solid Fe(C8H7)(C5H5) (C8H7 has SMILES CC#Cc1ccc[cH-]1) (molecular crystal, space group P-1, 4 formula units per primitive cell) was studied in rev-vdW-DF2, where its average Fe-C bond distance equals 2.037 angstrom, its shortest intermolecular C···H distance equals 2.60 angstrom, its min. intermol. H-H dist. equals 2.13 angstrom, its min. intermol. C-C dist. equals 3.38 angstrom and its shortest intermolecular Fe···C distance equals 4.20 angstrom.
solid Fe(C5H4Br)(C5H5) (C5H4Br has SMILES Brc1ccc[cH-]1) (molecular crystal, space group P21/c, 8 formula units per primitive cell) was studied in rev-vdW-DF2, where its average Fe-C bond distance equals 2.033 angstrom, its shortest intermolecular C···H distance equals 2.70 angstrom, its shortest intermolecular Br···H distance equals 2.85 angstrom, its min. intermol. H-H dist. equals 2.35 angstrom and its shortest intermolecular Fe···C distance equals 4.24 angstrom.